Simulation summary

crystal, system, functional, remark, result
"Ni-doped W(100) (one substitutional dopant, site 3.1 Å below the surface)", -, rev-vdW-DF2, this method missed its lab check on pure metals, "energy of substituting an atom from ferromagnetic solid nickel for tungsten, with the removed atom going to solid tungsten 1.25 eV; energy of segregation from the corresponding site 4.6 Å deep to this site (negative if favorable) 0.10 eV"
amorphous InGaZnO_x (In/Ga/Zn molar ratio 4/1/1), "O atom (of a hydroxyl; neighbours In at 2.18 Å (which has 6 O), In at 2.21 Å (6 O); H at 0.980 Å; 0.98 Å from the defect) at interstitial H (charge -1; as a hydroxyl; nearest metals In at 2.3 Å, Zn at 2.4 Å, In at 2.6 Å, In at 2.7 Å and In at 3.4 Å)", HSE06 on r²SCAN geometries, "such values missed their lab check; a learned potential made the glass; it may ionize in a larger cell; metals trap two of the electrons, and in HSE06 such forms are almost never as stable as charge +1; includes a lasting rearrangement of the glass", ¹⁷O quadrupole coupling constant (C_Q) -5.38 MHz; asymmetry parameter η of the electric field gradient tensor 0.78
"O-site vacancy in amorphous quaternary In–Ga–Zn–O, In:Ga:Zn = 1:3:2", -, HSE06 + transition-state theory with r²SCAN prefactors, a learned potential made the glass; not checked against measurements, "σ(Ea) of the defect diffusivity across samples, q = +2, T = 100–400 °C 0.22 eV"
amorphous GaZnO_x (Ga/Zn = 1/5), "O atom (bonded to 1 Ga and 3 Zn; 3.39 Å from the defect) at an O vacancy (charge +2; the missing O was bonded to 4 Zn; nearest metals Zn at 1.9 Å, Zn at 2.4 Å, Zn at 2.7 Å, Zn at 2.8 Å and Ga at 3.1 Å)", r2SCAN, such values missed their lab check; a learned potential made the glass; includes a lasting rearrangement of the glass, ¹⁷O quadrupole coupling constant (C_Q) 2.21 MHz; asymmetry parameter η of the electric field gradient tensor 0.76
gas-phase dissociative electron attachment e⁻ + CH2SiMe3 → SiMe3 + CH2⁻, parent molecule: trimethylsilylmethyl radical, B2GP-PLYP-D3(BJ)//ωB97X-D3(BJ), not checked against measurements, thermochemical threshold Eth(0 K) 3.75 eV
5-layer stack of MoS2 in AbA BaB AcA CaC AcA stacking, "stacking listed bottom to top, anions in uppercase", rev-vdW-DF2, not checked against measurements, lattice constant set equal to that of the freestanding monolayer 3.163 angstrom; areal binding energy per interlayer interface 22.74 meV/Å²; change in electrostatic potential from the bottom vacuum to the top vacuum -63.4 mV; out-of-plane 2D polarisation (positive upwards) -0.561 pC/m
ferroelectric t-PbTiO3(001) (P4mm) between (001)-oriented platinum plates with no voltage across them, "17 cation planes thick, ending in TiO2, fcc Pt strained to fit the film, abrupt single-domain model, with Hf in place of all the outermost cations at its top interface, polarized toward the top interface, planes counted from the interface that the polarization points away from", r²SCAN+rVV10, not checked against measurements, mean Bader charge per cation in cation plane 7 2.28 e; mean Bader charge per cation in cation plane 8 1.42 e; mean Bader charge per cation in cation plane 9 2.28 e; mean Bader charge per cation in cation plane 10 1.42 e; mean Bader charge per cation in cation plane 11 2.28 e; mean Bader charge per cation in cation plane 12 1.42 e
α-alumina, "O-site N (N_O), q = +5, N relaxed off-site to a vacancy–interstitial-like geometry, no electron–phonon scattering, isotropic average", HSE06 (partly with r²SCAN force constants) + T-matrix and Boltzmann transport, the same calculation in r2SCAN missed its lab check on dopants that give free carriers; the defect's scattering is probably a little low, "lattice contribution to the thermal conductivity at 300 K with 1 × 10¹⁷ defects per cm³ 37.3 W m-1 K-1; κph (T = 300 K, n_def = 1 × 10¹⁸ cm⁻³) 37.0 W m-1 K-1; lattice thermal conductivity (LTC) with 1 × 10^19 defects/cm^3 at T = 300 K 34.8 W m-1 K-1; lattice thermal conductivity at 300 K for a defect concentration of 1 × 10²⁰ cm⁻³ 24.2 W m-1 K-1; lattice thermal conductivity at 300 K for a defect concentration of 1 × 10²¹ cm⁻³ 11.4 W m-1 K-1"